Calculated properties

Rb3BrCl2 (P4/mmm) by PBEsol's harmonic phonons -> band-gap ZPR (fixed lattice) -269 meV, fixed-cell bandgap shift ΔEg at room temperature -636 meV